compound  space group  system  observed  theory  remark  result
Al4SnSiO10  #38  -  -  r2SCAN  -  bulk modulus 210 GPa
ordered Ge0.5Si0.5O2  #4  substitutional Ga on the Si site (GaSi), 1/4 substitution  -  PBE  -  lattice constant a 5.144 Å; lattice constant b 5.179 Å; lattice constant c 7.201 Å; mean distance from the doped site to its 4 nearest neighbours 1.838 Å; change in volume per atom 3.347 %
ordered Ta0.5Nb0.5C  #12  (010) slab, 7.9 Å thick film  -  r2SCAN  -  density of states within about 0.2 eV of the Fermi level 0.450 states/eV per atom
Ta2W2Se5Te3  #156  substitutional As on the Se site (AsSe) (site 2 of 5), 1/15 substitution  -  LDA  doubtful: it includes the strain energy of another functional's geometry  substitution energy 1.7 eV
epsilon-Cu3Sn  #59  (100) slab, 8.5 Å thick film  -  PBEsol  -  surface energy 1.1 J/m²
NbWC2  #187  neutral W vacancy defect (VW), 32-atom supercell  -  r2SCAN  -  density of states within about 0.4 eV of the Fermi level 0.276 states/eV per atom
rock-salt VC  Fm-3m  (001) surface, 10.3 Å film  VC (Fm-3m): work function 3.85 eV (298 K)  revPBE  -  work function 4.1 eV
Ge4SnSiN8  #160  neutral Ge vacancy defect (VGe) (4-fold site), supercell size: 28 atoms, reference: pure elements  -  PBE  -  formation energy 7.6 eV